Calculated properties

Calculations on a (001)-oriented ferroelectric BaTiO3 film (P4mm) sandwiched between short-circuited VN(001) electrodes (16 cation planes thick, ending in TiO2 below and BaO above, rock-salt VN strained to fit the film, abrupt single-domain model, polarized toward the top interface, planes counted from the interface that the polarization points away from) with r2SCAN+rVV10 (remark: not checked against measurements) yield a cation ⟨q_Bader⟩ in cation layer 7 of 2.29 e, a cation ⟨q_Bader⟩ in cation layer 8 of 1.56 e, a cation ⟨q_Bader⟩ in cation layer 9 of 2.29 e, a cation ⟨q_Bader⟩ in cation layer 10 of 1.56 e, a cation ⟨q_Bader⟩ in cation layer 11 of 2.29 e and a cation ⟨q_Bader⟩ in cation layer 12 of 1.56 e.

Calculations on a short-circuited RhAl(110)/ZrO2(001)/RhAl(110) capacitor with a ferroelectric Pca2_1 film (8 cation planes thick, CsCl-type RhAl strained to fit the film, abrupt single-domain model, polarization counted from cubic fluorite, polarized from bottom to top, with one O moved from the film's outermost layer into the electrode at the bottom interface, one per 80 Å², neutral cell, planes counted from the interface that the polarization points away from) with r2SCAN+rVV10 (remark: not checked against measurements; the moved atom left the layer that it was put in) yield a cation ⟨q_Bader⟩ in cation layer 7 of 2.67 e and a cation ⟨q_Bader⟩ in cation layer 8 of 2.42 e.

Calculations on a zero-bias MIM junction of FE Hf0.5Zr0.5O2(001) (Pca2_1) with Au(111) on both sides (8 cation planes thick, ordered alloy, fcc Au strained to fit the film, abrupt single-domain model, polarization counted from cubic fluorite, polarized from bottom to top, with one O moved from the film's outermost layer into the electrode at the top interface, one per 79 Å², neutral cell, planes counted from the interface that the polarization points away from) with r2SCAN+rVV10 (remark: not checked against measurements; an electrode reconstructed; the defect may be spread over several sites) yield a cation ⟨q_Bader⟩ in cation layer 7 of 2.67 e and a cation ⟨q_Bader⟩ in cation layer 8 of 2.52 e.

With r2SCAN+rVV10, we obtain for a short-circuited capacitor of tetragonal P4mm PbZr0.5Ti0.5O3(001) with Ni-terminated NiAl(001) electrodes (16 cation planes thick, ending in (Zr,Ti)O2 below and PbO above, ordered alloy, CsCl-type NiAl strained to fit the film, abrupt single-domain model, polarized toward the top interface, planes counted from the interface that the polarization points away from) (remark: not checked against measurements) a cation ⟨q_Bader⟩ in cation layer 7 of 2.46 e, a cation ⟨q_Bader⟩ in cation layer 8 of 1.40 e, a cation ⟨q_Bader⟩ in cation layer 9 of 2.46 e, a cation ⟨q_Bader⟩ in cation layer 10 of 1.40 e, a cation ⟨q_Bader⟩ in cation layer 11 of 2.46 e and a cation ⟨q_Bader⟩ in cation layer 12 of 1.40 e.

Calculations on a shorted capacitor of tetragonal (P4mm) PbZr0.5Ti0.5O3 (001) between Ru(0001) electrodes (11 cation planes thick, ending in PbO, ordered alloy, hcp Ru strained to fit the film, single domain, planes counted from the interface that the polarization points away from) with r2SCAN+rVV10 (remark: not checked against measurements; an interface reacted) yield a cation ⟨q_Bader⟩ in cation layer 7 of 1.39 e, a cation ⟨q_Bader⟩ in cation layer 8 of 2.45 e, a cation ⟨q_Bader⟩ in cation layer 9 of 1.39 e, a cation ⟨q_Bader⟩ in cation layer 10 of 2.45 e and a cation ⟨q_Bader⟩ in cation layer 11 of 0.91 e.

With r2SCAN+rVV10, we obtain for a shorted capacitor of wurtzite Al0.67Sc0.33N (0001) between Ti-ended TiN(111) electrodes (8 cation planes thick, ordered alloy with zigzag chains of the rarer cation, rock-salt TiN strained to fit the film, abrupt single-domain model, polarized from bottom to top, with one N vacancy in the outermost layer at the bottom interface, one per 55 Å², neutral cell, planes counted from the interface that the polarization points away from) (remark: not checked against measurements; the electrode is strained by up to 5.6%) a cation ⟨q_Bader⟩ in cation layer 7 of 2.22 e and a cation ⟨q_Bader⟩ in cation layer 8 of 1.74 e.

Calculations on the Al(111)/w-AlN(0001)/Al(111) capacitor in short circuit (8 cation planes thick, fcc Al strained to fit the film, abrupt single-domain model, polarized from bottom to top, with one N vacancy in the layer of cation plane 2 from the bottom, one per 58 Å², neutral cell, planes counted from the interface that the polarization points away from) with r2SCAN+rVV10 (remark: not checked against measurements; an electrode reconstructed) yield a cation ⟨q_Bader⟩ in cation layer 7 of 2.40 e and a cation ⟨q_Bader⟩ in cation layer 8 of 2.11 e.